Computed values

DD-PBE0 on HSE06 geometries run on h-BN [P63/mmc], vacancy of B, at the measured lattice, charge -1, spin 1, about D3h symmetry, nucleus: B with 3 N at 1.44 to 1.45 Å, 3.3 Å from the atom with the most spin, mean of 6 alike finished: isotropic ¹¹B hyperfine coupling constant = 0.02 MHz, axial part b of the boron-11 hyperfine tensor (where A∥ = a + 2b) = 0.36 MHz, ¹¹B quadrupolar coupling constant CQ = 3.75 MHz, local spin population from Voronoi analysis = -0.001 electrons